{"compound": "LaSc2Co", "space_group": "P4/mmm", "method": "DFT (r2SCAN)", "R at λ = 450 nm [%]": 57, "R at λ = 550 nm [%]": 57, "R at λ = 633 nm [%]": 57, "R at λ = 650 nm [%]": 58}
{"compound": "Sc2PtAg", "space_group": "Fm-3m, cubic", "method": "DFT (r2SCAN)", "R at λ = 450 nm [%]": 23, "R at λ = 550 nm [%]": 35, "R at λ = 633 nm [%]": 44, "R at λ = 650 nm [%]": 47}